- SiBCN (amorphous, 8 at% H, model formula Si28B24N54C8H10), one CO molecule, at one cell's bottleneck, in a ring of 4 Si, 4 B, 2 C and 6 N atoms, centred 1.84 Å from the nearest atom of the undisturbed glass, closest contact O to H 1.88 Å: transition-state theory on r²SCAN+rVV10 (remark: not checked against measurements; the glass is a bond-switching model; may hold only below about 10^4 Pa; for the intact gas, which may also react with the glass; uncertain by an order of magnitude or more; a real film may be far more permeable) decimal logarithm of the permeability P (mol m⁻¹ s⁻¹ Pa⁻¹) of that simulation cell in the dilute-gas limit at 25 °C -31.6
- phosphorus-doped oxide (PSG) with 1 P per 8 Si (Si32P4O74 cell), one HF molecule, at one cell's bottleneck, in a ring of 7 Si and 7 O atoms, centred 2.52 Å from the nearest atom of the undisturbed glass, closest contact H to O 1.80 Å: transition-state theory on r²SCAN+rVV10 (remark: not checked against measurements; the glass is a bond-switching model; uncertain by an order of magnitude or more; a real film may be far more permeable) decimal logarithm of the permeability P (mol m⁻¹ s⁻¹ Pa⁻¹) of that simulation cell in the dilute-gas limit at 200 °C -12.4, decimal logarithm of the permeability P (mol m⁻¹ s⁻¹ Pa⁻¹) of that simulation cell in the dilute-gas limit at 400 °C -13.1, decimal logarithm of the permeability P (mol m⁻¹ s⁻¹ Pa⁻¹) of that simulation cell in the dilute-gas limit at 900 °C -13.8
- SiO2 glass, one HF molecule, at one cell's bottleneck, in a ring of 10 Si and 10 O atoms, centred 2.52 Å from the nearest atom of the undisturbed glass, closest contact H to O 2.42 Å: transition-state theory on r²SCAN+rVV10 (remark: not checked against measurements; a learned potential made the glass; may hold only below about 10^4 Pa; a lower path may be missing; uncertain by an order of magnitude or more; a real film may be far more permeable) decimal logarithm of the permeability P (mol m⁻¹ s⁻¹ Pa⁻¹) of that simulation cell in the dilute-gas limit at 25 °C -9.6
- Ta2O5 glass, one H2 molecule: transition-state theory on r²SCAN on r²SCAN+rVV10 geometries (remark: not checked against measurements; a learned potential made the glass; uncertain by an order of magnitude or more; a real film may be far more permeable; in some cells a lower path may be missing, or the top is approximate, as no saddle converged) log₁₀[P/(mol m⁻¹ s⁻¹ Pa⁻¹)] for the dilute gas at 25 °C, 5-cell median -35.6, log₁₀[P/(mol m⁻¹ s⁻¹ Pa⁻¹)] for the dilute gas at 200 °C, 5-cell median -27.5, log₁₀[P/(mol m⁻¹ s⁻¹ Pa⁻¹)] for the dilute gas at 400 °C, 5-cell median -23.4
- Si4O5N2 glass, one triplet O2 molecule: transition-state theory on rev-vdW-DF2 on r²SCAN+rVV10 geometries (remark: not checked against measurements; a learned potential made the glass; the search can miss sites where the gas takes an electron or reacts; uncertain by an order of magnitude or more; a real film may be far more permeable) log₁₀[P/(mol m⁻¹ s⁻¹ Pa⁻¹)] for the dilute gas at 25 °C, 5-cell median -38.4, log₁₀[P/(mol m⁻¹ s⁻¹ Pa⁻¹)] for the dilute gas at 200 °C, 5-cell median -29.8, log₁₀[P/(mol m⁻¹ s⁻¹ Pa⁻¹)] for the dilute gas at 400 °C, 5-cell median -25.4, log₁₀[P/(mol m⁻¹ s⁻¹ Pa⁻¹)] for the dilute gas at 900 °C, 5-cell median -20.9
- a-SiOC (9 at.% C, H-free, Si42C10O64 supercell), one CH4 molecule, at one cell's bottleneck, in a ring of 7 Si and 7 O atoms, centred 2.31 Å from the nearest atom of the undisturbed glass, closest contact H to O 2.12 Å: transition-state theory on r²SCAN+rVV10 (remark: not checked against measurements; the glass is a bond-switching model; uncertain by an order of magnitude or more; a real film may be far more permeable) decimal logarithm of the permeability P (mol m⁻¹ s⁻¹ Pa⁻¹) of that simulation cell in the dilute-gas limit at 200 °C -31.6, decimal logarithm of the permeability P (mol m⁻¹ s⁻¹ Pa⁻¹) of that simulation cell in the dilute-gas limit at 400 °C -26.7, decimal logarithm of the permeability P (mol m⁻¹ s⁻¹ Pa⁻¹) of that simulation cell in the dilute-gas limit at 900 °C -21.8
- FSG (SiOF) with 7 at.% F (modeled as Si36F8O68), one HF molecule, at one cell's bottleneck, in a ring of 13 Si and 13 O atoms, centred 2.34 Å from the nearest atom of the undisturbed glass, closest contact H to O 1.80 Å: transition-state theory on r²SCAN+rVV10 (remark: not checked against measurements; the glass is a bond-switching model; uncertain by an order of magnitude or more; a real film may be far more permeable) decimal logarithm of the permeability P (mol m⁻¹ s⁻¹ Pa⁻¹) of that simulation cell in the dilute-gas limit at 200 °C -12.6, decimal logarithm of the permeability P (mol m⁻¹ s⁻¹ Pa⁻¹) of that simulation cell in the dilute-gas limit at 400 °C -13.1, decimal logarithm of the permeability P (mol m⁻¹ s⁻¹ Pa⁻¹) of that simulation cell in the dilute-gas limit at 900 °C -13.6
- Al2SiO5 glass, one Ar atom, at one cell's bottleneck, in a ring of 5 Al, 2 Si and 7 O atoms, centred 1.48 Å from the nearest atom of the undisturbed glass, closest contact Ar to O 2.46 Å: transition-state theory on r²SCAN+rVV10 (remark: not checked against measurements; a learned potential made the glass; bonds of the glass change; uncertain by an order of magnitude or more; a real film may be far more permeable) decimal logarithm of the permeability P (mol m⁻¹ s⁻¹ Pa⁻¹) of that simulation cell in the dilute-gas limit at 25 °C -57.5, decimal logarithm of the permeability P (mol m⁻¹ s⁻¹ Pa⁻¹) of that simulation cell in the dilute-gas limit at 200 °C -41.5, decimal logarithm of the permeability P (mol m⁻¹ s⁻¹ Pa⁻¹) of that simulation cell in the dilute-gas limit at 400 °C -33.4, decimal logarithm of the permeability P (mol m⁻¹ s⁻¹ Pa⁻¹) of that simulation cell in the dilute-gas limit at 900 °C -25.2
- methyl-terminated OSG (SiCOH) with Me/Si ≈ 0.33 (Si30C10O55H30 cell), one H2O molecule, at one cell's bottleneck, in a ring of 13 Si and 13 O atoms, centred 1.35 Å from the nearest atom of the undisturbed glass, closest contact H to O 1.80 Å: transition-state theory on r²SCAN+rVV10 (remark: not checked against measurements; the glass is a bond-switching model; one of the path's saddles is unconfirmed, so the barrier may be too low; a lower path may be missing; uncertain by an order of magnitude or more; a real film may be far more permeable) decimal logarithm of the permeability P (mol m⁻¹ s⁻¹ Pa⁻¹) of that simulation cell in the dilute-gas limit at 200 °C -15.3, decimal logarithm of the permeability P (mol m⁻¹ s⁻¹ Pa⁻¹) of that simulation cell in the dilute-gas limit at 400 °C -15.1
- BPSG with an atomic ratio B:P:Si = 3:2:14 (modeled as Si28B6P4O75), one Ne atom, at one cell's bottleneck, in a ring of 5 Si, 1 B, 1 P and 7 O atoms, centred 2.04 Å from the nearest atom of the undisturbed glass, closest contact Ne to O 2.45 Å: transition-state theory on r²SCAN+rVV10 (remark: not checked against measurements; the glass is a bond-switching model; the top is approximate, as no saddle converged; uncertain by an order of magnitude or more; a real film may be far more permeable) decimal logarithm of the permeability P (mol m⁻¹ s⁻¹ Pa⁻¹) of that simulation cell in the dilute-gas limit at 25 °C -17.4, decimal logarithm of the permeability P (mol m⁻¹ s⁻¹ Pa⁻¹) of that simulation cell in the dilute-gas limit at 200 °C -15.9, decimal logarithm of the permeability P (mol m⁻¹ s⁻¹ Pa⁻¹) of that simulation cell in the dilute-gas limit at 400 °C -15.2, decimal logarithm of the permeability P (mol m⁻¹ s⁻¹ Pa⁻¹) of that simulation cell in the dilute-gas limit at 900 °C -14.3
- SiOCN (amorphous, 11 at% H, model formula Si40O40N18C10H14), one CH4 molecule: transition-state theory on r²SCAN+rVV10 (remark: not checked against measurements; the glass is a bond-switching model; may hold only below about 10^5 Pa; uncertain by an order of magnitude or more; a real film may be far more permeable) log₁₀[P/(mol m⁻¹ s⁻¹ Pa⁻¹)] for the dilute gas at 25 °C, 5-cell median -38.1
- Si2N2O glass, one H2O molecule: transition-state theory on r²SCAN+rVV10 (remark: not checked against measurements; a learned potential made the glass; for the intact gas, which may also react with the glass; uncertain by an order of magnitude or more; a real film may be far more permeable; in some cells the gas reacts beyond the saddle) log₁₀[P/(mol m⁻¹ s⁻¹ Pa⁻¹)] for the dilute gas at 200 °C, 5-cell median -46.1, log₁₀[P/(mol m⁻¹ s⁻¹ Pa⁻¹)] for the dilute gas at 400 °C, 5-cell median -37.3, log₁₀[P/(mol m⁻¹ s⁻¹ Pa⁻¹)] for the dilute gas at 900 °C, 5-cell median -28.3
- hydrogenated amorphous silicon carbonitride (SiCN:H) with 21% H (modelled as Si46N32C26H28), one NO molecule: transition-state theory on PBE0-D3(BJ) on r²SCAN+rVV10 geometries (remark: not checked against measurements; the glass is a bond-switching model; the search can miss sites where the gas takes an electron or reacts; for the intact gas, which may also react with the glass; may be too low, as a cell with no path isn't counted; uncertain by an order of magnitude or more; a real film may be far more permeable; in some cells the gas reacts beyond the saddle) log₁₀[P/(mol m⁻¹ s⁻¹ Pa⁻¹)] for the dilute gas at 25 °C, 3-cell median -33.7, log₁₀[P/(mol m⁻¹ s⁻¹ Pa⁻¹)] for the dilute gas at 200 °C, 3-cell median -27.0, log₁₀[P/(mol m⁻¹ s⁻¹ Pa⁻¹)] for the dilute gas at 400 °C, 3-cell median -23.6
- OSG network (SiCOH) of composition Si22C22O33H66 with as many CH3 groups as silicon atoms, one H2 molecule: transition-state theory on r²SCAN on r²SCAN+rVV10 geometries (remark: not checked against measurements; the glass is a bond-switching model; uncertain by an order of magnitude or more; a real film may be far more permeable) log₁₀[P/(mol m⁻¹ s⁻¹ Pa⁻¹)] for the dilute gas at 25 °C, 5-cell median -17.2, log₁₀[P/(mol m⁻¹ s⁻¹ Pa⁻¹)] for the dilute gas at 200 °C, 5-cell median -15.4, log₁₀[P/(mol m⁻¹ s⁻¹ Pa⁻¹)] for the dilute gas at 400 °C, 5-cell median -14.5
- hydrogenated amorphous carbon (a-C:H) with 36% H (modelled as C96H54), one H2 molecule: transition-state theory on r²SCAN+rVV10 (remark: this method missed its lab check on average over such films; the glass is a bond-switching model; uncertain by an order of magnitude or more; a real film may be far more permeable) log₁₀[P/(mol m⁻¹ s⁻¹ Pa⁻¹)] for the dilute gas at 25 °C, 5-cell median -25.3, log₁₀[P/(mol m⁻¹ s⁻¹ Pa⁻¹)] for the dilute gas at 200 °C, 5-cell median -20.9, log₁₀[P/(mol m⁻¹ s⁻¹ Pa⁻¹)] for the dilute gas at 400 °C, 5-cell median -18.6
- hydrogenated amorphous silicon-carbon alloy (a-SiC:H) with 42 at.% H (model composition Si40C44H60), one HCl molecule, at one cell's bottleneck, in a ring of 10 Si and 10 C atoms, centred 1.63 Å from the nearest atom of the undisturbed glass, closest contact H to H 1.46 Å: transition-state theory on r²SCAN+rVV10 (remark: not checked against measurements; the glass is a bond-switching model; for the intact gas, which may also react with the glass; uncertain by an order of magnitude or more; a real film may be far more permeable) decimal logarithm of the permeability P (mol m⁻¹ s⁻¹ Pa⁻¹) of that simulation cell in the dilute-gas limit at 25 °C -52.9, decimal logarithm of the permeability P (mol m⁻¹ s⁻¹ Pa⁻¹) of that simulation cell in the dilute-gas limit at 200 °C -39.2, decimal logarithm of the permeability P (mol m⁻¹ s⁻¹ Pa⁻¹) of that simulation cell in the dilute-gas limit at 400 °C -32.2